First-principles data

When the reaction O-H* + Ru(tmm)(CO)3 → O-Ru(CO)3(tmm·H)* (Ru(tmm)(CO)3 = tricarbonyl(trimethylenemethane)ruthenium) at a full inhibitor layer of butanal (bound by butanal + H* → C4H9O*; 3.0 per nm²) on hydroxylated monoclinic ZrO2(-111), with 4.5 bridging OH per nm² (1.33 nm² cell) is calculated with rev-vdW-DF2//r2SCAN+rVV10 (remark: not checked against measurements; from a constrained structure, not a true saddle; the true top may be higher), the transition-state energy relative to the separated reactants is 1.19 eV, the activation energy Ea referenced to the adsorbed state is 1.66 eV and the change in transition-state energy on inhibition, inhibited minus uninhibited, most favourable site on each surface is 0.80 eV.
When the reaction MoCl5 → MoCl4* + Cl* at a full inhibitor layer of butylphosphonic acid (bound by BuPO3H2 → PC4H10O3* + ½ H2; 5.6 per nm²) on clean TiN(100) (A = 1.78 nm² per cell) is calculated with r2SCAN+rVV10 (remark: not checked against measurements; a surface atom is drawn up, over an unknown barrier; from a constrained structure, not a true saddle), the transition-state energy relative to the separated reactants is 4.22 eV and the change in transition-state energy on inhibition, inhibited minus uninhibited, most favourable site on each surface is 9.85 eV.
We ran rev-vdW-DF2//r2SCAN+rVV10 on the reaction [CH3O3S]* + MoCl5 → Cl* + [CH3O3S]MoCl4 at a full inhibitor layer of methanesulfonic acid (bound by MeSO3H + OH* → CH3SO3* + H2O; 3.6 per nm²) on amorphous Al₂O₃ surface bearing 7.2 OH groups per nm² (A = 1.11 nm² per cell) (remark: not checked against measurements; from a constrained structure, not a true saddle; one patch of a glass that a learned potential made; the slab has a lower form; the true top may be higher) and found that its transition-state energy relative to the separated reactants is 0.32 eV and its activation energy Ea referenced to the adsorbed state is 1.18 eV.
When the reaction Ru(tmm)(CO)3 → C7H5O3Ru* + H* (by C-H scission; Ru(tmm)(CO)3 = tricarbonyl(trimethylenemethane)ruthenium) at a full inhibitor layer of ethanol (bound by EtOH → C2H5O* + ½ H2; 5.7 per nm²), less one molecule per cell, on pristine Ru(0001) (A = 1.57 nm² per cell) is calculated with r2SCAN+rVV10 (remark: not checked against measurements; the inhibitors move aside, over an unknown barrier), the transition-state energy relative to the separated reactants is 0.23 eV, the activation energy Ea referenced to the adsorbed state is 0.65 eV and the change in transition-state energy on inhibition, inhibited minus uninhibited, most favourable site on each surface is 3.86 eV.
When the reaction O-H* + HfCl4 → O-HfCl3* + HCl at a full inhibitor layer of acetic acid (bound by AcOH + OH* → C2H3O2* + H2O; 3.4 per nm²), less one molecule per cell, on amorphous WO3 with 4.1 OH per nm² (a model of tungsten's native oxide) (1.46 nm² cell) is calculated with r2SCAN+rVV10 (remark: not checked against measurements; one patch of a glass that a learned potential made), the transition-state energy relative to the separated reactants is -0.59 eV, the change in transition-state energy on inhibition, inhibited minus uninhibited, most favourable site on each surface is 0.23 eV and the reaction energy with the products still adsorbed, referenced to the separated reactants is -0.63 eV.
When the reaction HfCl4 → HfCl4* (between the inhibitors) at a full inhibitor layer of butyl(dimethylamino)dimethylsilane (bound by SiMe2(nBu)(NMe2) → SiC8H20N* + ½ H2; 2.0 per nm²), less one molecule per cell, on pristine W(110) (A = 1.48 nm² per cell) is calculated with optB88-vdW//r2SCAN+rVV10 (remark: not checked against measurements; the top may be a constrained point on the way into the layer), the transition-state energy relative to the separated reactants is -0.59 eV and the activation energy Ea referenced to the adsorbed state is 0.12 eV.
When the reaction Si-O + H2S → Si-SH + H-O of one molecule with one Si-O bond in SiO₂ glass (for one 1.63 Å Si–O bond chosen for its low-energy transition state, attacked Si coordinated by 4 O, leaving O by 2 Si, Si–O–Si angle 117°) is calculated with PBE0-D3(BJ) on r2SCAN+rVV10 geometries (remark: barely checked against measurements; a learned potential made the glass; probably about 0.2 eV too low, to judge by coupled cluster on molecules), the energy of the transition state with respect to the separated reactants (free molecule and glass) is 1.11 eV and the transition-state energy above the molecule's lowest state beside the bond is 1.37 eV.
We ran optB88-vdW//r2SCAN+rVV10 on the reaction HfCp(NMe2)3 → C11H22HfN3* + H* (by C-H scission; HfCp(NMe2)3 = (cyclopentadienyl)tris(dimethylamido)hafnium) at a full inhibitor layer of methanesulfonic acid (bound by MeSO3H → CH3SO3* + ½ H2; 5.4 per nm²), less one molecule per cell, on bare Cu(111) (1.48 nm² cell) (remark: not checked against measurements; an unconfirmed saddle; the inhibitors move aside, over an unknown barrier; the reference layer relaxed to a lower form) and found that its transition-state energy relative to the separated reactants is -0.34 eV, its activation energy Ea referenced to the adsorbed state is 0.72 eV and its change in transition-state energy on inhibition, inhibited minus uninhibited, most favourable site on each surface is 0.19 eV.
When the reaction MoO2Cl2 → MoO2Cl* + Cl* at a full inhibitor layer of butanethiol (bound by BuSH + OH* → C4H9S* + H2O; 3.3 per nm²), less one molecule per cell, on amorphous HfO₂ surface bearing 6.7 OH groups per nm² (A = 1.19 nm² per cell) is calculated with optB88-vdW//r2SCAN+rVV10 (remark: not checked against measurements; from a constrained structure, not a true saddle; one patch of a glass that a learned potential made), the transition-state energy relative to the separated reactants is -1.03 eV, the activation energy Ea referenced to the adsorbed state is 0.17 eV and the change in transition-state energy on inhibition, inhibited minus uninhibited, most favourable site on each surface is 0.49 eV.
When the reaction N-H* + Ru(EtCp)2 → N-Ru(EtCp)* + EtCpH (Ru(EtCp)2 = bis(ethylcyclopentadienyl)ruthenium) at a full inhibitor layer of trichloro(propyl)silane (bound by Si(nPr)Cl3 + H* → SiC3H7Cl2* + HCl; 2.6 per nm²), less one molecule per cell, on a-Si₃N₄ with 4.3 NH₂/nm² and 4.3 NH/nm² (A = 1.16 nm² per cell) is calculated with r2SCAN+rVV10 (remark: not checked against measurements; its edge-sharing tetrahedra may be unusually reactive; one patch of a glass that a learned potential made; the slab has a lower form), the transition-state energy relative to the separated reactants is 2.96 eV, the activation energy Ea referenced to the adsorbed state is 3.71 eV, the change in transition-state energy on inhibition, inhibited minus uninhibited, most favourable site on each surface is 1.34 eV, the reaction energy with the products still adsorbed, referenced to the separated reactants is 2.14 eV and the E(separated products) − E(separated reactants) is 2.31 eV.
When the reaction Si-C + H2 → Si-H + H-C of one molecule with one Si-C bond in hydrogenated amorphous silicon-carbon alloy (a-SiC:H) with 42 at.% H (model composition Si₄₀C₄₄H₆₀) (at one typical 1.88 Å bond of the attacked SiC4 unit, leaving-group C attached to 2 H and 2 Si, its other bonds at 107°, 108° and 111° to this one) is calculated with r2SCAN on r2SCAN+rVV10 geometries (remark: barely checked against measurements; the glass is a bond-switching model; other bonds change too; probably about 0.2 eV too low, to judge by coupled cluster on molecules), the energy of the transition state with respect to the separated reactants (free molecule and glass) is 2.84 eV and the transition-state energy above the molecule's lowest state beside the bond is 2.84 eV.
When the reaction [C4H9O3P]H* + MoO2Cl2 → [C4H9O3P]MoOCl2(OH)* at a full inhibitor layer of butylphosphonic acid (bound by BuPO3H2 → PC4H10O3* + ½ H2; 5.9 per nm²) on pristine Mo(110) (A = 1.54 nm² per cell) is calculated with rev-vdW-DF2//r2SCAN+rVV10 (remark: not checked against measurements; a higher saddle may lie on the way), the transition-state energy relative to the separated reactants is 2.43 eV.
We ran r2SCAN+rVV10 on the reaction AcOH → OAc* + H* (by O-H scission, with further changes of bonds; AcOH = acetic acid) on bare C54-TiSi2(001) (1.57 nm² cell) (remark: this method missed its lab check on barriers; other bonds change too; the slab has a lower form) and found that its transition-state energy relative to the separated reactants is -1.36 eV.
When the reaction Si-O + HCl → Si-Cl + H-O of one molecule with one Si-O bond in methyl-terminated OSG (SiCOH) with Me/Si ≈ 0.33 (Si₃₀C₁₀O₅₅H₃₀ cell) (avg. over 3 typical bond sites) is calculated with r2SCAN on r2SCAN+rVV10 geometries (remark: barely checked against measurements; the glass is a bond-switching model; probably about 0.2 eV too low, to judge by coupled cluster on molecules; at some sites a higher saddle may lie on the way), the energy of the transition state with respect to the separated reactants (free molecule and glass) is 1.71 eV and the transition-state energy above the molecule's lowest state beside the bond is 1.57 eV.
We ran r2SCAN+rVV10 on the reaction O-H* + Ru(acac)3 → O-Ru(acac)2* + Hacac (Ru(acac)3 = tris(acetylacetonato)ruthenium) on amorphous TiO₂ surface bearing 4.1 OH groups per nm² (A = 1.46 nm² per cell) (remark: this method missed its lab check on barriers; one patch of a glass that a learned potential made; the saddle covers only part of the step) and found that its transition-state energy relative to the separated reactants is -0.34 eV.
We ran optB88-vdW//r2SCAN+rVV10 on the reaction O-H* + MoOF4 → O-MoOF3* + HF on Cu native-oxide surrogate, Cu₂O(100) with 5.6 bridging OH per square nanometer (A = 1.43 nm² per cell) (remark: r2SCAN+rVV10 missed its lab check on barriers; a lower path may exist) and found that its transition-state energy relative to the separated reactants is -0.75 eV.
We ran r2SCAN on r2SCAN+rVV10 geometries on the reaction Si-H + H2O → Si-OH + H2 of one molecule with one Si-H bond in Si₄₄N₆₂H₂₆ model of a-SiN:H with 20% hydrogen content (avg. over 3 typical bond sites) (remark: barely checked against measurements; the glass is a bond-switching model; probably about 0.2 eV too low, to judge by coupled cluster on molecules) and found that its energy of the transition state with respect to the separated reactants (free molecule and glass) is 1.74 eV and its transition-state energy above the molecule's lowest state beside the bond is 2.26 eV.
When the reaction Si-O + HF → Si-F + H-O of one molecule with one Si-O bond in Si₄₀O₇₀ model of amorphous SiOₓ with x = 1.75 (one site chosen for a low TS energy: bond length 1.65 Å, Si under attack bound to 3 O and 1 Si, departing O bound to 2 Si, ∠Si–O–Si = 135°) is calculated with r2SCAN on r2SCAN+rVV10 geometries (remark: barely checked against measurements; the glass is a bond-switching model; probably about 0.2 eV too low, to judge by coupled cluster on molecules), the energy of the transition state with respect to the separated reactants (free molecule and glass) is 0.30 eV and the transition-state energy above the molecule's lowest state beside the bond is 0.68 eV.
We ran PBE0-D3(BJ) on r2SCAN+rVV10 geometries on the reaction Si-C + HCl → Si-Cl + H-C of one molecule with one Si-C bond in bridged organosilica glass (SiCOH) with 25% CH₂ and 75% O bridges (simulated as Si₃₂C₁₆O₄₈H₃₂) (at one 1.87 Å Si–C linkage selected for a low-energy saddle point, target Si bonded to 2 O and 2 C, leaving C to 2 H and 2 Si, with Si–C–X angles of 108°, 108° and 120°) (remark: barely checked against measurements; the glass is a bond-switching model; probably about 0.2 eV too low, to judge by coupled cluster on molecules) and found that its energy of the transition state with respect to the separated reactants (free molecule and glass) is 1.15 eV and its transition-state energy above the molecule's lowest state beside the bond is 1.46 eV.
When the reaction Si-O + NH3 → Si-NH2 + H-O of one molecule with one Si-O bond in Al₂SiO₅ glass (lowest value found among bonds of this type) is calculated with PBE0-D3(BJ) on r2SCAN+rVV10 geometries (remark: barely checked against measurements; a learned potential made the glass; probably about 0.2 eV too low, to judge by coupled cluster on molecules; the search is unsure in glasses with a metal; the attacked bond doesn't fully break), the energy of the transition state with respect to the separated reactants (free molecule and glass) is 0.50 eV.